DFT results

When YIrZn (space group P-62m) is calculated with r²SCAN, the formation energy per atom is -0.73 eV/atom.

We ran r²SCAN on La2PdPt3Si4 (space group P-4m2) and found that its formation energy per atom is -1.16 eV/atom.

When Cs2MnPu2Se6 (space group C2/m) is calculated with r2SCAN+rVV10, the formation energy per atom is -1.47 eV/atom.

When orthorhombic Ni5SrGe3 (space group Cmcm) is calculated with r²SCAN, the formation energy per atom is -0.43 eV/atom.

We ran r²SCAN on tetragonal ZnCoHf2 (space group P4/mmm) and found that its formation energy per atom is -0.30 eV/atom.

When Rb2ScPuO6 (space group Fm-3m) is calculated with r²SCAN, the formation energy per atom is -2.66 eV/atom.

We ran r2SCAN+U on rhombohedral PuAg3Cl6 (space group R-3) and found that its formation energy per atom is -1.33 eV/atom.

When Y4PtTe2S (space group P2/m) is calculated with r2SCAN+rVV10, the formation energy per atom is -1.69 eV/atom.

We ran r²SCAN on hexagonal ZrPuB4 (space group P6/mmm) and found that its formation energy per atom is -0.79 eV/atom.

We ran r2SCAN+rVV10 on InSbBr4 (space group C2/c) and found that its formation energy per atom is -0.66 eV/atom.

We ran r²SCAN on orthorhombic GaNi4Ca (space group Cmmm) and found that its formation energy per atom is -0.28 eV/atom.

We ran r²SCAN on LiCuThSe3 (space group Cmcm) and found that its formation energy per atom is -1.39 eV/atom.

When monoclinic C2H3KS3 (space group P21/c) is calculated with r2SCAN+rVV10, the formation energy per atom is -0.29 eV/atom.

We ran r²SCAN on monoclinic GaBiCaO5 (space group C2/c) and found that its formation energy per atom is -1.93 eV/atom.

When trigonal VCaSrF6 (space group P-31c) is calculated with r2SCAN+U, the formation energy per atom is -3.76 eV/atom.

When triclinic C20H18O2 (space group P-1) is calculated with r2SCAN+rVV10, the formation energy per atom is -0.09 eV/atom.

We ran r2SCAN+U on monoclinic Cu3MnP4O16 (space group Pm) and found that its formation energy per atom is -1.79 eV/atom.

When Ni2RuCu (space group P4/mmm) is calculated with r²SCAN, the formation energy per atom is 0.10 eV/atom.

When tetragonal In2AgLa (space group I4/mmm) is calculated with r²SCAN, the formation energy per atom is -0.48 eV/atom.

We ran r2SCAN+U on monoclinic MnMgF4 (space group Cm) and found that its formation energy per atom is -3.34 eV/atom.

When orthorhombic SnPtPdRh (space group Pmmm) is calculated with r²SCAN, the formation energy per atom is -0.37 eV/atom.

When monoclinic NpHo2Cs2Se6 (space group C2/m) is calculated with r2SCAN+rVV10, the formation energy per atom is -1.94 eV/atom.

When orthorhombic USrLi2Cl8 (space group Cmmm) is calculated with r2SCAN+U, the formation energy per atom is -2.22 eV/atom.

We ran r²SCAN on hexagonal Pd5Ca (space group P6/mmm) and found that its formation energy per atom is -0.37 eV/atom.

We ran r²SCAN on orthorhombic Ta4BC2 (space group Cmcm) and found that its formation energy per atom is -0.69 eV/atom.

When triclinic GaC5NH5I3 (space group P-1) is calculated with r2SCAN+rVV10, the formation energy per atom is -0.20 eV/atom.

We ran r2SCAN+rVV10 on PbBi2Po2S2 (space group R-3m) and found that its formation energy per atom is -0.38 eV/atom.

When monoclinic NpCa2K3O6 (space group C2/m) is calculated with r²SCAN, the formation energy per atom is -2.74 eV/atom.

We ran r2SCAN+U on rhombohedral NiZnPb2O6 (space group R3) and found that its formation energy per atom is -1.23 eV/atom.

We ran r2SCAN+rVV10 on tetragonal Ga2MgTe4 (space group I422) and found that its formation energy per atom is -0.40 eV/atom.

When Ba3DyRu2O9 (space group P63/mmc) is calculated with r²SCAN, the formation energy per atom is -2.53 eV/atom.

We ran r²SCAN on orthorhombic Mn2Sc3Si3 (space group Cmcm) and found that its formation energy per atom is -0.72 eV/atom.